First-principles data

Task: estimate the r2SCAN+D4, averaged at 300 K result for hexagonal germanium selenide.
Answer: direction-averaged hole mass 0.54 m0

Q: What does HSE06 hybrid DFT give for half-Heusler LiMgAs?
A: The theoretical band gap is 1.94 eV.

Q: What does r2SCAN+rVV10 give for triclinic PdSeIBr (P-1)?
A: The mean atomic volume is 27.6 Å3/atom.

In experiments on SrBi2O4 (C2/m), the density is 7.392 g/cm³ (from XRD lattice parameters).
Q: What does DFT (PBEsol) give for monoclinic strontium bismuth oxide (SrBi2O4) (C2/m)?
A: The mass per unit volume is 7.44 g/cc.

Task: estimate the r2SCAN meta-GGA result for claudetite II (arsenic(III) oxide).
Answer: theoretical Kane energy EP of the lowest direct interband transition 0.33 eV

Q: What does DFT (PBEsol) give for cubic neodymium thorium nitride (Nd3ThN4) (Pm-3m)?
A: The average linear CTE at 300 K from full quasi-harmonic PBEsol calculations is 8.9 ×10⁻⁶ K⁻¹ and the PBEsol thermal expansion mode cancellation ratio −α_neg/α_pos at 300 K is 0.0 %.

Q: What does r2SCAN+rVV10 give for orthorhombic KNbB2O6 (Pna21)?
A: The magnetic moment per atom is 0.00 μ_B/atom.

Q: What does r2SCAN meta-GGA give for hexagonal cobalt iridium boride (CoIrB2) (P-6m2)?
A: The magnetic moment per atom is 0.00 μ_B/atom.

Task: estimate the r2SCAN meta-GGA result for tetragonal lead hafnium titanium oxide (Pb2HfTiO6) (P4mm).
Answer: electron density-of-states effective mass 3.73 m0, minimum directional electron effective mass 0.80 m0, energy separation to the next conduction band at the CBM 1.04 eV, density of states effective mass of holes mdh 1.03 m0, smallest principal effective mass of holes 0.50 m0 and hole effective mass in the heaviest direction 1.15 m0

Q: What does DFT (PBEsol) give for rhombohedral barium copper palladium fluoride (Ba2CuPdF2) (R3m)?
A: The intrinsic (phonon-limited) resistivity along the easy transport direction at 300 K is 13.11 uOhm cm, the electrical resistivity anisotropy ratio (max/min) is 21.71 and the ρ(300 K) for 8 nm × 8 nm wire is 25.6 uOhm cm.

Task: estimate the Boltzmann equation in r2SCAN+rVV10 result for Sn3Se2S4 (C2/m).
Answer: BTE-calculated mean phonon thermal conductivity κph at 300 K using the r²SCAN functional 6.84 W m⁻¹ K⁻¹, smallest principal value of the lattice thermal conductivity tensor at 300 K from the Boltzmann transport equation with r²SCAN 1.67 W m⁻¹ K⁻¹, wave-like tunneling fraction of the lattice thermal conductivity at 300 K from the Boltzmann transport equation with r2SCAN 4 %, mode-averaged phonon linewidth normalized by frequency at 300 K in r2SCAN with van der Waals corrections 1.9 % and ratio of the largest to the smallest principal lattice thermal conductivity at 300 K in r2SCAN with van der Waals interactions 6.2

Q: What does vdW-DF-cx give for trigonal ThBeSiC2 (P3m1)?
A: The mass per unit volume is 8.31 g/cc and the D(EF) is 0.21 per eV per atom.